Simulation summary

PBEsol predicts that the NaFeAs (1 0 0) surface (space group P4/nmm, no. 129) (d_slab = 3.9 Å) (remark: doubtful) has a nearest-neighbor distance averaged over all atoms of 2.426 Å, a distance between the top and bottom atomic planes of the slab of 2.589 Å and a minimum distance between any two atoms of 2.232 Å. PBE predicts that the (001) surface of WTiO4 (space group P21/c) (5.0 Å film) has a nearest-neighbor distance averaged over all atoms of 1.879 Å, a distance between the top and bottom atomic planes of the slab of 4.414 Å and a minimum distance between any two atoms of 1.767 Å. PBE predicts that the LaPt2GeSi (1 0 0) surface (space group P4/nmm, no. 129) (d_slab = 8.7 Å) has a nearest-neighbor distance averaged over all atoms of 2.597 Å, a distance between the top and bottom atomic planes of the slab of 6.813 Å and a minimum distance between any two atoms of 2.408 Å. rev-vdW-DF2 gives a sheet of GeSb2SeTe3 (space group Cm) (2 layers) a nearest-neighbor distance averaged over all atoms of 2.915 Å, a thickness between the outermost atoms of 24.70 Å and an average layer spacing d_avg of 13.71 Å. PBE gives the LaCu2Ge2 (1 0 0) surface (space group I4/mmm, no. 139) (d_slab = 4.2 Å) a nearest-neighbor distance averaged over all atoms of 2.570 Å, a distance between the top and bottom atomic planes of the slab of 2.353 Å and a minimum distance between any two atoms of 2.444 Å. PBEsol predicts that a (11-20) slab of B2NP (thickness t ≈ 7 Å (ordered-cell indices), Sb substitution at the outermost P sites) has a nearest-neighbor distance averaged over all atoms of 1.650 Å, a thickness between the outermost atoms of 7.536 Å and a minimum distance d_min from a substitution site to any atom in the rest of the slab of 2.181 Å. PBE predicts that the vacancy-ordered double perovskite Cs2PbCl6 (1 1 0) surface (d_slab = 7.6 Å) has a nearest-neighbor distance averaged over all atoms of 2.797 Å, a distance between the top and bottom atomic planes of the slab of 7.191 Å and a minimum distance between any two atoms of 2.539 Å. PBEsol gives the (11-20) surface of ScAlN2 (space group P3m1) (8.3 Å film) a nearest-neighbor distance averaged over all atoms of 1.901 Å, a distance between the top and bottom atomic planes of the slab of 6.894 Å and a minimum distance between any two atoms of 1.811 Å. r²SCAN predicts that the (0 0 1) facet of galena (PbS) (d_slab = 9.0 Å) has a nearest-neighbor distance averaged over all atoms of 2.879 Å, a distance between the top and bottom atomic planes of the slab of 5.776 Å and a minimum distance between any two atoms of 2.869 Å. PBE+D3(BJ) gives a two-dimensional crystal of Sn4Se5S3 (space group Cm, no. 8) (1 layer thick) a nearest-neighbor distance averaged over all atoms of 2.648 Å, a thickness between the outermost atoms of 3.248 Å, a length of lattice vector a of 7.536 Å and a b lattice parameter of 13.04 Å. PBE+D3(BJ) gives a sheet of InGaSe2 (space group Pm) (2 layers) a nearest-neighbor distance averaged over all atoms of 2.514 Å, a thickness between the outermost atoms of 13.32 Å and an average layer spacing d_avg of 8.167 Å. LDA gives the (11-20) surface of Ga4AlP5 (space group R3m) (7.6 Å film) a nearest-neighbor distance averaged over all atoms of 2.315 Å, a distance between the top and bottom atomic planes of the slab of 6.213 Å and a minimum distance between any two atoms of 2.301 Å. rev-vdW-DF2 predicts that a two-dimensional crystal of W2S3Se (space group Cm, no. 8) (3 monolayers) has a nearest-neighbor distance averaged over all atoms of 2.435 Å, a thickness between the outermost atoms of 15.96 Å and an average layer spacing d_avg of 6.324 Å. rev-vdW-DF2 predicts that a two-dimensional crystal of FeCoTe2 (space group P-4m2, no. 115) (3 monolayers) (remark: doubtful) has a nearest-neighbor distance averaged over all atoms of 2.465 Å, a thickness between the outermost atoms of 15.10 Å and an average layer spacing d_avg of 5.967 Å. PBE predicts that a two-dimensional crystal of HfZr3Se4Te4 has a nearest-neighbor distance averaged over all atoms of 2.757 Å, a thickness between the outermost atoms of 3.388 Å, a length of lattice vector a of 7.737 Å, a Hf–neighbour distance averaged over the 6 closest atoms of 2.790 Å and a Zr–neighbour distance averaged over the 6 closest atoms of 2.808 Å. LDA gives the (001) surface of PdCu3As2 (space group P-4m2) (11.8 Å film) a nearest-neighbor distance averaged over all atoms of 2.509 Å, a distance between the top and bottom atomic planes of the slab of 9.583 Å and a minimum distance between any two atoms of 2.383 Å.